First-principles data

| formula | symmetry | case | method | density of states at the Fermi energy [states/eV per atom] |
|---|---|---|---|---|
| Ir2Al9 | P2_1/c | (001) face, 4.4 Å film | r2SCAN meta-GGA | 0.456 |
| CoB | Pnma | (001) face, 7.8 Å film | DFT (PBE) | 0.657 |